According to PBE, a sheet of WTeSe (Pm, #6) (3 layers thick) (remark: doubtful) has a DOS within ~0.2 eV of E_F of 0.173 states/eV per atom.
At the optB88-vdW level, the (100) surface plane of LiIr3 intermetallic (Imm2, #44) (5.3 Å thick) shows a DOS within ~0.2 eV of E_F of 0.978 states/eV per atom.
At the PBEsol level, FeB-type TiSi (Pnma, #62) shows a DOS within ~0.2 eV of E_F of 0.284 states/eV per atom.
At the PW91 level, L12 ScIn3 shows a DOS within ~0.2 eV of E_F of 0.512 states/eV per atom.
According to PBE, the (110) surface of L10 CoPt (P4/mmm) (11.3 Å film) has a DOS within ~0.2 eV of E_F of 1.256 states/eV per atom and a maximum site-projected spin moment of 2.041 Bohr magnetons.
According to PBE, CrNbSe4 (P2/m) has a DOS within ~0.2 eV of E_F of 0.390 states/eV per atom, a near-E_F spin polarization of 12.91 % and a maximum site-projected spin moment of 2.963 Bohr magnetons.
At the PBEsol level, ordered Hf0.5Ti0.5B (Pmn21, #31) shows a DOS within ~0.2 eV of E_F of 0.508 states/eV per atom, a G_Hill of 179.9 GPa and an E_VRH of 419.2 GPa.
At the r2SCAN level, a (11-20)-oriented TiW2CN2 surface (P-6m2, #187) (8.6 Å thick) shows a DOS within ~0.2 eV of E_F of 0.497 states/eV per atom.
According to r2SCAN, the (010) surface plane of tantalum niobium phosphide Ta2NbP3 (Amm2, #38) (4.9 Å thick) (remark: doubtful: the cell's symmetry or starting geometry may have kept it from a lower structure) has a DOS within ~0.2 eV of E_F of 0.673 states/eV per atom.
According to PBEsol, the (11-20) surface plane of tungsten phosphide WP (P-6m2, #187) (8.0 Å thick) has a DOS within ~0.2 eV of E_F of 0.757 states/eV per atom.
According to LDA, the (001) surface of Pt2Mo-type VNi2 (Immm) (15.0 Å film) has a DOS within ~0.2 eV of E_F of 1.033 states/eV per atom.
According to PBE, a (111) film of cobalt silicide CoSi2 (ca. 9 Å thick, outermost silicon exchanged for iron) has a DOS within ~0.2 eV of E_F of 0.366 states/eV per atom, a near-E_F spin polarization of -2.42 % and a maximum site-projected spin moment of 2.653 Bohr magnetons.
According to PBE+rVV10L, a sheet of MoReS2Se2 (Cm, #8) (2 layers thick) has a DOS within ~0.2 eV of E_F of 0.435 states/eV per atom.
According to PBEsol, the (110) surface of MoRuSi (F-43m) (6.1 Å film) has a DOS within ~0.2 eV of E_F of 0.946 states/eV per atom.
According to PBE, the (001) surface plane of nickel iridium germanide NiIrGe (P4/nmm, #129) (12.2 Å thick) has a DOS within ~0.2 eV of E_F of 0.872 states/eV per atom.
At the PBEsol level, the (010) surface of FeSb2 (Pnnm) (9.6 Å film) (remark: doubtful) shows a DOS within ~0.2 eV of E_F of 0.821 states/eV per atom.
At the PBEsol level, a (10-10)-oriented hcp Sr surface (P63/mmc, #194) (10.9 Å thick) shows a DOS within ~0.2 eV of E_F of 1.400 states/eV per atom.
According to PBEsol, a (010)-oriented CrNb2CN2 surface (Imm2, #44) (6.5 Å thick) has a DOS within ~0.2 eV of E_F of 0.460 states/eV per atom, a near-E_F spin polarization of 11.19 % and a maximum site-projected spin moment of 2.018 Bohr magnetons.
At the PBEsol level, the (110) surface plane of Mn2NiZn intermetallic (P4/mmm, #123) (8.2 Å thick) shows a DOS within ~0.2 eV of E_F of 0.655 states/eV per atom, a near-E_F spin polarization of -26.00 % and a maximum site-projected spin moment of 3.491 Bohr magnetons.
At the PBEsol level, a (010)-oriented ordered In0.5Ga0.5Sb surface (Cm, #8) (5.8 Å thick) (remark: doubtful) shows a DOS within ~0.2 eV of E_F of 0.412 states/eV per atom.
According to PBEsol, the (110) surface plane of WMo2 intermetallic (I4/mmm, #139) (4.4 Å thick) has a DOS within ~0.2 eV of E_F of 0.969 states/eV per atom.
According to r2SCAN, LiAg2Cd intermetallic (Fm-3m, #225) has a DOS within ~0.2 eV of E_F of 0.287 states/eV per atom and a Fermi-surface average of v_F of 12.34 10⁵ m/s.
At the PBEsol level, Mo2Re (Fmmm) shows a DOS within ~0.2 eV of E_F of 0.878 states/eV per atom and a Fermi-surface average of v_F of 6.534 10⁵ m/s.
At the PBE level, the (110) surface plane of Ru3Ni intermetallic (Pmmm, #47) (6.5 Å thick) shows a DOS within ~0.2 eV of E_F of 1.197 states/eV per atom.